{"formula": "C2GaGeV4", "sg": "P-6m2", "case": "(11-20)-oriented surface, film thickness 5.9 Å", "xc": "r²SCAN", "mean nearest-neighbour distance [Å]": 2.114, "distance between the top and bottom atomic planes of the slab [Å]": 4.917, "minimum distance between any two atoms [Å]": 1.912}
{"formula": "AlCr4", "sg": "I4/m", "case": "(110)-oriented surface, film thickness 9.0 Å", "xc": "GGA-PBEsol", "mean nearest-neighbour distance [Å]": 2.316, "distance between the top and bottom atomic planes of the slab [Å]": 8.036, "minimum distance between any two atoms [Å]": 2.117}